Simulation summary

An H atom (neighbours Zn at 1.55 Å (which has 3 O), Zn at 1.74 Å (3 O); nearest O at 2.37 and 2.41 Å) at an O vacancy with one H 3.5 Å away (charge -1; as H on metal; the missing O was bonded to 1 In and 3 Zn; the metals nearest to the vacant site are Zn at 1.5 Å, Zn at 2.0 Å, Zn at 2.1 Å, In at 2.1 Å and In at 3.5 Å) in amorphous In-Zn oxide (In:Zn = 1:3) was studied in LAK on r2SCAN geometries (remark: such values missed their lab check, which had only other elements; a learned potential made the glass; it may ionize in a larger cell; metals trap two of the electrons, and in HSE06 such forms are almost never as stable as charge +1), where its ²H quadrupole coupling constant C_Q equals 0.068 MHz and its EFG asymmetry parameter η equals 0.47.

Within DFT (r2SCAN), an H atom (neighbours Zn at 1.60 Å (which has 3 O), Zn at 1.72 Å (4 O); nearest O at 2.66 and 2.70 Å) at interstitial H (charge -1; as H on metal; nearest metals Zn at 1.6 Å, Zn at 1.7 Å, In at 3.1 Å, In at 3.4 Å and Zn at 3.4 Å) in a-InGaZnO (In:Ga:Zn = 5:1:6) (remark: such values missed their lab check, which had only other elements; a learned potential made the glass; usually not the lowest form at this charge; includes a lasting rearrangement of the glass) is found to have a ²H quadrupole coupling constant C_Q of 0.068 MHz and an EFG asymmetry parameter η of 0.46.

Within HSE06 on r2SCAN geometries, an H atom (neighbours Ga at 1.53 Å (which has 3 O); nearest O at 2.65 and 2.73 Å) at an O vacancy holding one H (charge -1; as H on metal; the missing O was bonded to 3 Ga; nearest metals Ga at 1.9 Å, Ga at 1.9 Å, Ga at 2.0 Å, Ga at 2.6 Å and Ga at 3.2 Å) in non-crystalline Ga2O3 (remark: such values missed their lab check, which had only other elements; a learned potential made the glass; metals trap two of the electrons) is found to have a ²H quadrupole coupling constant C_Q of 0.091 MHz and an EFG asymmetry parameter η of 0.05.

Within HSE06 on r2SCAN geometries, an H atom (neighbours Zn at 1.63 Å (which has 3 O), In at 1.87 Å (5 O), In at 2.29 Å (5 O); nearest O at 2.44 and 2.55 Å) at interstitial H (charge -1; as H on metal; nearest metals Zn at 1.6 Å, In at 1.9 Å, In at 2.3 Å, Zn at 3.0 Å and Zn at 3.5 Å) in a-InGaZnO (In:Ga:Zn = 3:1:1) (remark: such values missed their lab check, which had only other elements; a learned potential made the glass; usually not the lowest form at this charge) is found to have a ²H quadrupole coupling constant C_Q of 0.068 MHz and an EFG asymmetry parameter η of 0.54.

Within DFT (r2SCAN), an H atom (neighbours Zn at 1.61 Å (which has 4 O), Zn at 1.62 Å (3 O); nearest O at 2.58 and 2.71 Å) at interstitial H (charge -1; as H on metal; nearest metals Zn at 1.6 Å, Zn at 1.6 Å, Zn at 2.8 Å, Zn at 2.9 Å and Zn at 3.2 Å) in amorphous Ga-Zn-O with Ga:Zn = 1:5 (remark: such values missed their lab check, which had only other elements; a learned potential made the glass; usually not the lowest form at this charge; includes a lasting rearrangement of the glass) is found to have a ²H quadrupole coupling constant C_Q of 0.095 MHz and an EFG asymmetry parameter η of 0.19.

Within LAK on r2SCAN geometries, an H atom (neighbours Zn at 1.76 Å (which has 3 O), Zn at 1.80 Å (3 O), Ga at 2.15 Å (5 O); nearest O at 2.70 and 2.73 Å) at an O vacancy holding two H (charge +2; as one H on metal and a hydroxyl; the missing O was bonded to 1 Ga and 3 Zn; nearest metals Zn at 1.8 Å, Zn at 1.9 Å, Ga at 2.2 Å, Zn at 2.9 Å and Ga at 3.3 Å) in a-InGaZnO (In:Ga:Zn = 1:3:2) (remark: such values missed their lab check, which had only other elements; a learned potential made the glass) is found to have a ²H quadrupole coupling constant C_Q of -0.038 MHz and an EFG asymmetry parameter η of 0.23.

An H atom (neighbours In at 1.80 Å (which has 4 O), In at 2.02 Å (4 O); nearest O at 2.69 and 2.76 Å) at an O vacancy holding two H (charge 0; as two H on metals; the missing O was bonded to 3 In and 1 Ga; nearest metals In at 1.9 Å, In at 2.1 Å, Ga at 2.4 Å, In at 2.5 Å and In at 3.9 Å) in amorphous In-Ga-O with In:Ga = 1:1 was studied in HSE06 on r2SCAN geometries (remark: such values missed their lab check, which had only other elements; a learned potential made the glass), where its ²H quadrupole coupling constant C_Q equals 0.065 MHz and its EFG asymmetry parameter η equals 0.24.

An H atom (of a hydroxyl; nearest O at 1.018 and 1.55 Å; its O has In at 2.10 Å (which has 5 O), In at 2.23 Å (5 O), In at 2.36 Å (6 O)) at an O vacancy holding two H (charge +2; as one H on metal and a hydroxyl; the missing O was bonded to 2 In and 1 Zn; nearest metals Zn at 1.9 Å, In at 2.3 Å, In at 2.5 Å, Zn at 2.7 Å and In at 3.4 Å) in amorphous In-Zn-O with In:Zn = 5:1 was studied in LAK on r2SCAN geometries (remark: such values missed their lab check, which had only other elements; a learned potential made the glass), where its ²H quadrupole coupling constant C_Q equals 0.149 MHz and its EFG asymmetry parameter η equals 0.09.

An H atom (neighbours In at 1.77 Å (which has 5 O), Ga at 1.87 Å (4 O); nearest O at 2.42 and 2.43 Å; H at 2.13 Å) at an O vacancy holding two H (charge 0; as two H on metals; the missing O was bonded to 3 In and 1 Ga; nearest metals In at 2.1 Å, Ga at 2.2 Å, In at 2.4 Å, In at 2.4 Å and Ga at 3.7 Å) in a-InGaZnO (In:Ga:Zn = 3:2:1) was studied in LAK on r2SCAN geometries (remark: such values missed their lab check, which had only other elements; a learned potential made the glass), where its ²H quadrupole coupling constant C_Q equals 0.076 MHz and its EFG asymmetry parameter η equals 0.09.

Within HSE06 on r2SCAN geometries, an H atom (of a hydroxyl; nearest O at 0.990 and 1.65 Å; its O has Ga at 1.89 Å (which has 4 O), Zn at 2.09 Å (4 O), Zn at 2.45 Å (5 O)) at interstitial H (charge -1; as a hydroxyl; nearest metals Ga at 2.2 Å, Ga at 2.2 Å, Zn at 2.4 Å, Ga at 2.9 Å and Ga at 3.1 Å) in amorphous Ga-Zn-O with Ga:Zn = 2:1 (remark: such values missed their lab check, which had only other elements; a learned potential made the glass; metals trap two of the electrons) is found to have a ²H quadrupole coupling constant C_Q of 0.210 MHz and an EFG asymmetry parameter η of 0.13.

Within HSE06 on r2SCAN geometries, an H atom (neighbours In at 1.79 Å (which has 4 O), In at 2.10 Å (5 O); nearest O at 2.51 and 2.58 Å) at an O vacancy holding two H (charge 0; as two H on metals; the missing O was bonded to 4 In; nearest metals In at 2.1 Å, In at 2.2 Å, In at 2.5 Å, In at 2.5 Å and Ga at 3.6 Å) in amorphous In-Ga-Zn oxide (In:Ga:Zn = 3:1:2) (remark: such values missed their lab check, which had only other elements; a learned potential made the glass) is found to have a ²H quadrupole coupling constant C_Q of 0.054 MHz and an EFG asymmetry parameter η of 0.29.

Within HSE06 on r2SCAN geometries, an H atom (neighbours Zn at 1.66 Å (which has 3 O), Zn at 1.69 Å (3 O); nearest O at 2.62 and 2.68 Å) at an O vacancy holding two H (charge 0; as two H on metals; the missing O was bonded to 1 Ga and 3 Zn; nearest metals Ga at 1.7 Å, Zn at 2.2 Å, Zn at 2.4 Å, Zn at 2.5 Å and Zn at 3.3 Å) in amorphous Ga-Zn-O with Ga:Zn = 1:2 (remark: such values missed their lab check, which had only other elements; a learned potential made the glass; includes a lasting rearrangement of the glass) is found to have a ²H quadrupole coupling constant C_Q of -0.044 MHz and an EFG asymmetry parameter η of 0.81.

An H atom (neighbours Zn at 1.73 Å (which has 3 O), In at 2.41 Å (5 O); nearest O at 2.80 and 2.81 Å) at an O vacancy holding one H (charge +1; as H on metal; the missing O was bonded to 2 In and 2 Zn; nearest metals Zn at 2.0 Å, In at 2.3 Å, In at 2.3 Å, Zn at 3.0 Å and Zn at 3.1 Å) in a-InGaZnO (In:Ga:Zn = 2:1:3) was studied in HSE06 on r2SCAN geometries (remark: such values missed their lab check, which had only other elements; a learned potential made the glass), where its ²H quadrupole coupling constant C_Q equals 0.042 MHz and its EFG asymmetry parameter η equals 0.19.

Within LAK on r2SCAN geometries, an H atom (of a hydroxyl; nearest O at 0.978 and 2.13 Å; its O has In at 2.23 Å (which has 4 O), In at 2.28 Å (6 O), In at 2.40 Å (6 O)) at an O vacancy holding two H (charge +2; as one H on metal and a hydroxyl; the missing O was bonded to 2 In and 1 Ga; nearest metals Ga at 1.8 Å, In at 2.1 Å, In at 2.5 Å, Ga at 2.9 Å and Zn at 3.1 Å) in a-InGaZnO (In:Ga:Zn = 2:3:1) (remark: such values missed their lab check, which had only other elements; a learned potential made the glass) is found to have a ²H quadrupole coupling constant C_Q of 0.260 MHz and an EFG asymmetry parameter η of 0.05.

Within HSE06 on r2SCAN geometries, an H atom (neighbours In at 1.84 Å (which has 4 O), In at 1.93 Å (5 O); nearest O at 2.56 and 2.65 Å; H at 2.06 Å) at an O vacancy holding two H (charge 0; as two H on metals; the missing O was bonded to 4 In; nearest metals In at 2.2 Å, In at 2.2 Å, In at 2.2 Å, In at 2.4 Å and In at 3.7 Å) in amorphous In-Ga-O with In:Ga = 3:1 (remark: such values missed their lab check, which had only other elements; a learned potential made the glass) is found to have a ²H quadrupole coupling constant C_Q of 0.069 MHz and an EFG asymmetry parameter η of 0.15.

Within DFT (r2SCAN), an H atom (neighbours Zn at 1.66 Å (which has 2 O), Zn at 1.69 Å (3 O); nearest O at 2.59 and 2.60 Å) at an O vacancy holding two H (charge 0; as two H on metals; the missing O was bonded to 4 Zn; nearest metals Zn at 1.7 Å, Zn at 2.0 Å, Zn at 2.1 Å, Zn at 2.6 Å and In at 3.1 Å) in amorphous In-Zn-O with In:Zn = 1:5 (remark: such values missed their lab check, which had only other elements; a learned potential made the glass) is found to have a ²H quadrupole coupling constant C_Q of 0.045 MHz and an EFG asymmetry parameter η of 0.65.

Within DFT (r2SCAN), an H atom (neighbours In at 1.91 Å (which has 5 O), In at 1.95 Å (5 O); nearest O at 2.56 and 2.57 Å) at an O vacancy holding two H (charge 0; as two H on metals; the missing O was bonded to 4 In; nearest metals In at 2.2 Å, In at 2.2 Å, In at 2.3 Å, In at 2.4 Å and Ga at 3.7 Å) in amorphous In-Ga oxide (In:Ga = 2:1) (remark: such values missed their lab check, which had only other elements; a learned potential made the glass) is found to have a ²H quadrupole coupling constant C_Q of 0.037 MHz and an EFG asymmetry parameter η of 0.85.

Within DFT (r2SCAN), an H atom (of a hydroxyl; nearest O at 0.988 and 1.79 Å; its O has Zn at 1.99 Å (which has 5 O), In at 2.25 Å (6 O), In at 2.33 Å (5 O)) at interstitial H (charge +1; as a hydroxyl; nearest metals Zn at 2.5 Å, In at 2.8 Å, In at 2.9 Å, In at 2.9 Å and In at 3.0 Å) in a-InGaZnO (In:Ga:Zn = 10:1:1) (remark: such values missed their lab check, which had only other elements; a learned potential made the glass) is found to have a ²H quadrupole coupling constant C_Q of 0.224 MHz and an EFG asymmetry parameter η of 0.04.

Within HSE06 on r2SCAN geometries, an H atom (neighbours Ga at 1.60 Å (which has 3 O), Zn at 1.99 Å (4 O); nearest O at 2.63 and 2.73 Å) at an O vacancy holding one H (charge +1; as H on metal; the missing O was bonded to 2 Ga and 1 Zn; nearest metals Ga at 1.7 Å, Zn at 2.2 Å, Ga at 2.9 Å, Ga at 3.0 Å and Zn at 3.3 Å) in a-InGaZnO (In:Ga:Zn = 1:2:1) (remark: such values missed their lab check, which had only other elements; a learned potential made the glass; includes a lasting rearrangement of the glass) is found to have a ²H quadrupole coupling constant C_Q of 0.076 MHz and an EFG asymmetry parameter η of 0.10.

An H atom (neighbours Zn at 1.73 Å (which has 3 O), In at 1.90 Å (4 O); nearest O at 2.63 and 2.94 Å) at an O vacancy with one H 2.3 Å away (charge +1; as H on metal; the missing O was bonded to 1 In, 1 Ga and 1 Zn; the metals nearest to the vacant site are In at 2.1 Å, Zn at 2.4 Å, Ga at 3.3 Å, In at 3.5 Å and Zn at 3.7 Å) in a-InGaZnO4 at a low density of 5.24 g/cm³ was studied in HSE06 on r2SCAN geometries (remark: such values missed their lab check, which had only other elements; a learned potential made the glass; includes a lasting rearrangement of the glass), where its ²H quadrupole coupling constant C_Q equals 0.051 MHz and its EFG asymmetry parameter η equals 0.44.

An H atom (neighbours Ga at 1.62 Å (which has 3 O), Zn at 1.77 Å (3 O); nearest O at 2.66 and 2.70 Å) at an O vacancy holding one H (charge +1; as H on metal; the missing O was bonded to 1 Ga and 3 Zn; nearest metals Ga at 1.7 Å, Zn at 2.0 Å, Zn at 2.1 Å, Zn at 2.6 Å and Zn at 3.4 Å) in a-InGaZnO (In:Ga:Zn = 1:3:6) was studied in LAK on r2SCAN geometries (remark: such values missed their lab check, which had only other elements; a learned potential made the glass), where its ²H quadrupole coupling constant C_Q equals 0.074 MHz and its EFG asymmetry parameter η equals 0.33.

An H atom (neighbours Ga at 1.61 Å (which has 3 O), Ga at 2.05 Å (4 O); nearest O at 2.51 and 2.55 Å) at an O vacancy holding two H (charge +2; as one H on metal and a hydroxyl; the missing O was bonded to 2 Ga and 1 Zn; nearest metals Ga at 1.8 Å, Ga at 1.9 Å, Zn at 2.6 Å, Ga at 2.9 Å and Ga at 3.7 Å) in a-InGaZnO (In:Ga:Zn = 1:4:1) was studied in LAK on r2SCAN geometries (remark: such values missed their lab check, which had only other elements; a learned potential made the glass), where its ²H quadrupole coupling constant C_Q equals 0.083 MHz and its EFG asymmetry parameter η equals 0.04.

An H atom (of a hydroxyl; nearest O at 0.976 and 2.01 Å; its O has Zn at 1.98 Å (which has 5 O), Zn at 2.19 Å (5 O), In at 2.28 Å (4 O)) at interstitial H (charge -1; as a hydroxyl; nearest metals Zn at 2.5 Å, Zn at 2.7 Å, In at 2.7 Å, In at 3.0 Å and In at 3.0 Å) in amorphous In-Zn-O with In:Zn = 2:1 was studied in DFT (r2SCAN) (remark: such values missed their lab check, which had only other elements; a learned potential made the glass; the structure isn't a minimum in HSE06; it may ionize in a larger cell; metals trap two of the electrons, and in HSE06 such forms are almost never as stable as charge +1; includes a lasting rearrangement of the glass), where its ²H quadrupole coupling constant C_Q equals 0.260 MHz and its EFG asymmetry parameter η equals 0.01.

Within HSE06 on r2SCAN geometries, an H atom (of a hydroxyl; nearest O at 0.978 and 1.98 Å; its O has In at 2.16 Å (which has 6 O), In at 2.22 Å (5 O)) at interstitial H (charge -1; as a hydroxyl; nearest metals Zn at 2.5 Å, In at 2.6 Å, In at 2.8 Å, Zn at 2.8 Å and In at 3.5 Å) in amorphous In-Zn oxide (In:Zn = 1:1) (remark: such values missed their lab check, which had only other elements; a learned potential made the glass; it may ionize in a larger cell; metals trap two of the electrons, and in HSE06 such forms are almost never as stable as charge +1; includes a lasting rearrangement of the glass) is found to have a ²H quadrupole coupling constant C_Q of 0.258 MHz and an EFG asymmetry parameter η of 0.03.